Calculated properties

| compound | space group | system | method | result |
|---|---|---|---|---|
| rhombohedral potassium dichloroiodate (KICl₂) | R-3m | gap: HSE06, wavelength: 589, thickness: 500 | PBE | computed EP at the smallest direct gap 0.00 eV |
| orthorhombic CuLuSrTe₃ | Cmcm | - | r2SCAN+rVV10 | computed EP at the smallest direct gap 0.04 eV |
| cubic Cs₂S₅Sn₂ | P-43m | gap: G0W0, wavelength: 589, thickness: 500 | r2SCAN+rVV10 | computed EP at the smallest direct gap 0.00 eV |
| orthorhombic AgLiTe₂ | Pnma | - | r2SCAN+rVV10 | computed EP at the smallest direct gap 1.35 eV |
| orthorhombic BaGeKP₂ | Fmmm | - | r2SCAN+rVV10 | computed EP at the smallest direct gap 0.25 eV |
| monoclinic O₆SnSr₂Ti | P2₁/c | - | r2SCAN | computed EP at the smallest direct gap 0.00 eV |
| hexagonal AsBeNa | P6₃/mmc | - | r2SCAN+rVV10 | computed EP at the smallest direct gap 2.61 eV |
| orthorhombic ordered GeSe₀.₅S₀.₅ | Pmc2₁ | - | r2SCAN | computed EP at the smallest direct gap 0.21 eV |
| orthorhombic K₂P₃ | Fmmm | - | r2SCAN+rVV10 | computed EP at the smallest direct gap 0.02 eV; computed energy of the absorption threshold above the fundamental gap 0.41 eV |
| orthorhombic N₂O₃Ti₃ | Cmcm | - | r2SCAN | computed EP at the smallest direct gap 1.05 eV |
| cubic potassium hexachlorotellurate | - | gap: HSE06, wavelength: 589, thickness: 500 | r2SCAN+rVV10 | computed EP at the smallest direct gap 1.68 eV |
| tetragonal BaLiP | P4/nmm | gap: G0W0, wavelength: 589, thickness: 100 | r2SCAN+rVV10 | computed EP at the smallest direct gap 1.92 eV |
| orthorhombic bismuth sulfoiodide (BiSI) | Pnma | - | r2SCAN+rVV10 | computed EP at the smallest direct gap 0.63 eV; computed energy of the absorption threshold above the fundamental gap 0.22 eV |
| orthorhombic Ba₂CdSe₃ | Pnma | - | r2SCAN | computed EP at the smallest direct gap 1.85 eV |
| trigonal BaGaGeH | P3m1 | - | r2SCAN+rVV10 | computed EP at the smallest direct gap 13.61 eV |
| tetragonal BrSSc | P4₂/mmc | - | r2SCAN | computed EP at the smallest direct gap 0.00 eV |
| Na3TlF6 | R3 | gap: HSE06, wavelength: 589, thickness: 500 | r2SCAN+rVV10 | computed EP at the smallest direct gap 0.05 eV |
| tetragonal Cl₄CuGa | P-42c | - | r2SCAN+rVV10 | computed EP at the smallest direct gap 0.83 eV |
| tetragonal LiO₆Sr₂Tc | I4/m | - | r2SCAN | computed EP at the smallest direct gap 0.00 eV |
| NaBaAs | P-62m | - | r2SCAN+rVV10 | computed EP at the smallest direct gap 0.30 eV |
| tetragonal In₃LiP₂S₂ | P-4m2 | - | r2SCAN+rVV10 | computed EP at the smallest direct gap 5.39 eV; computed energy of the absorption threshold above the fundamental gap 0.09 eV |
| NbO(PO4) | P4/n | - | r2SCAN | computed EP at the smallest direct gap 0.06 eV |
| monoclinic BBaLiS₃ | P2₁/c | - | r2SCAN+rVV10 | computed EP at the smallest direct gap 0.00 eV |
| orthorhombic BiHK₂ | Cmcm | - | r2SCAN | computed EP at the smallest direct gap 1.66 eV; computed energy of the absorption threshold above the fundamental gap 0.04 eV |
| trigonal Ag₂BaSe₂ | P-3m1 | - | r2SCAN+rVV10 | computed EP at the smallest direct gap 3.92 eV; computed energy of the absorption threshold above the fundamental gap 0.10 eV |
| hexagonal AlBa₂InO₅ | P6₃/mmc | - | r2SCAN | computed EP at the smallest direct gap 0.59 eV |
| orthorhombic Bi₂Rb₂Sn | Ibam | - | r2SCAN+rVV10 | computed EP at the smallest direct gap 0.19 eV; computed energy of the absorption threshold above the fundamental gap 0.20 eV |
| rhombohedral germanium selenide | - | - | r2SCAN | computed EP at the smallest direct gap 1.20 eV |
| α-palladium(II) chloride | Pnnm | - | r2SCAN+rVV10 | computed EP at the smallest direct gap 0.03 eV |
| Ba4N2IBr | R-3m | - | r2SCAN+rVV10 | computed EP at the smallest direct gap 0.01 eV |
| tetragonal Hg₂O₉P₂Ti₂ | I4/m | - | r2SCAN+rVV10 | computed EP at the smallest direct gap 0.01 eV |
| orthorhombic MgO₅Te₂ | Pbcn | - | r2SCAN | computed EP at the smallest direct gap 0.00 eV |